crystal & space group & system & functional & remark & result & experiment \\
\hline
monoclinic BaIrO$_3$ & C2/m & - & GGA-PBEsol & - & average DOS within approximately ±0.4 eV of the Fermi level 0.487 states/eV per atom; electron spin polarization in an energy window around E$_F$ -9.73 %; maximum spin magnetic moment on a single atom 0.445 μB & - \\
AgCa$_2$ScTe$_4$ & P2/m & - & HSE06 & - & G$_{VRH}$ 22.86 GPa; E$_{VRH}$ 58.96 GPa; Hill-averaged Poisson ratio 0.289; polycrystalline longitudinal sound velocity 3.838 km s⁻¹; S-wave velocity of the polycrystalline material 2.089 km s⁻¹; Debye temperature (elastic) 224.7 K & - \\
ordered FeGa$_{0.5}$Al$_{0.5}$ & Fm-3m & Al$_\text{Ga}^{0}$ defect, 32-atom host supercell, chemical potentials taken from the elemental phases & HSE06 & doubtful: it includes the strain energy of another functional's geometry & ΔE$_f$ -4.31 eV & - \\
ordered GaTe$_{0.5}$Se$_{0.5}$ & C2/m & - & PET-OMAD-S+D3(BJ) (machine-learned potential) & without LO-TO splitting & maximum zone-center phonon frequency (no LO-TO splitting) 297 cm⁻¹ & - \\
PtRu$_3$W$_2$ & P1 & - & GGA-PBEsol & - & average volume per atom 14.4 Å^3/atom & - \\
Pd8CuIn2 & - & (100) film, about 13 Å thick (on the ordered crystal's own axes) & GGA-PBEsol & - & unit-cell parameter a 4.046 Å; unit-cell edge length b 6.209 Å; average nearest-neighbour interatomic distance 2.653 Å; thickness t measured between outermost atomic centres 12.31 Å & - \\
RbKNaSb & P-3m1 & (10-10) surface, 4.9 Å film & r2SCAN+SOC & doubtful: it includes the strain energy of another functional's geometry & specific surface energy 0.27 J/m2 & - \\
N$_3$TiVZr & P3m1 & C$_\text{N}$ defect (next to 3 V and 3 Zr), with 16.7% carbon & r²SCAN & - & average DOS within approximately ±0.4 eV of the Fermi level 0.469 states/eV per atom & - \\
HgS$_3$Zn$_2$ & Imm2 & - & HSE06 & - & unit-cell parameter a 3.930 Å; unit-cell edge length b 11.84 Å; c-axis lattice parameter 5.613 Å; mass per unit volume 5.438 g/cm^3; average nearest-neighbour interatomic distance 2.381 Å; minimum interatomic distance 2.343 Å & - \\
Ge$_{14}$Sb$_2$Se$_{19}$ & P1 & short dopant–dopant distance & HSE06 & doubtful: it includes the strain energy of another functional's geometry & binding energy E$_b$ of the defect pair (negative for attraction) -0.954 eV & - \\
PtSi$_2$Zr$_2$ & P4/mbm & - & PET-OMat-S (machine-learned potential) & - & lowest Γ-point phonon frequency excluding acoustic modes (imaginary reported as negative) 72.64 cm⁻¹ & - \\
In$_2$SeSn & I-42d & - & GGA-PBEsol & - & E$_{form}$ -0.18 eV atom⁻¹ & - \\
PSbSnZn & I2$_1$2$_1$2$_1$ & O$_\text{P}$ defect, on 1 of 8 sublattice sites & PBEsol+D3 & doubtful: it includes the strain energy of another functional's geometry & energy of substitution -1.08 eV & - \\
Ca2Sc2Sb2P & I4/mmm & neutral Sc vacancy, 35-atom cell, from the pure elements & HSE06 & doubtful: it includes the strain energy of another functional's geometry & ΔE$_f$ 0.49 eV & - \\
Zr3Te & P4/mmm & (110) surface, 7.8 Å film & GGA-PBEsol & - & average DOS within approximately ±0.2 eV of the Fermi level 1.258 states/eV per atom & - \\
Cs2SnCl6 & P-3m1 & neutral Cl vacancy, 27-atom cell & HSE06 & - & theoretical maximum gap around the Fermi energy 2.210 eV; theoretical energy gap between occupied and unoccupied states 1.208 eV; net spin magnetisation per cell 1 μB; maximum spin magnetic moment on a single atom 0.248 μB & undoped Cs2SnCl6 (vacancy-ordered double perovskite, Fm-3m): band gap = 3.9 eV \\
Ba2Ag4Bi3Sb & C222 & Ge substituting for Bi (5-fold site), 1 in 9 & r²SCAN & - & energy of substitution 0.40 eV & - \\
Li$_3$Ru$_2$ZnZr$_6$ & I4mm & - & LDA & - & average DOS within approximately ±0.4 eV of the Fermi level 0.929 states/eV per atom & - \\
Lu$_5$Si$_3$ & P6$_3$/mcm & V$_\text{Si}^{0}$ defect, Lu-rich limit, 32-atom supercell & HSE06 & doubtful: it includes the strain energy of another functional's geometry & ΔE$_f$ 1.20 eV & - \\
(110) O$_8$SrV$_3$ surface & C2/m & slab thickness = 4.7 Å & GGA-PBEsol & doubtful: the gap is so narrow that the bands may be crossed or inverted & theoretical electronic band gap 0.08 eV & - \\
InMn$_3$Pd$_4$ & I4/mmm & - & GGA-PBEsol & - & unit-cell parameter a 4.011 Å; c-axis lattice parameter 14.67 Å & - \\
Al$_3$As$_2$P & I-4m2 & Ge$_\text{Al}$ defect (next to 2 As and 2 P), on 1 of 15 sublattice sites & LDA & - & theoretical maximum gap around the Fermi energy 1.289 eV; theoretical energy gap between occupied and unoccupied states 0.000 eV & - \\
Zn7S6Te & Cm & neutral S vacancy (site 5 of 6), 42-atom cell & MS2 & - & theoretical maximum gap around the Fermi energy 1.547 eV; theoretical energy gap between occupied and unoccupied states 1.547 eV & - \\
(110) In$_3$Mg$_2$Pd$_2$ surface & C2/m & slab thickness = 7.8 Å & GGA-PBEsol & doubtful: the cells may differ in a second way, such as a distortion that only some of them made, so their differences needn't come from the stated change & specific surface energy 0.85 J/m2 & - \\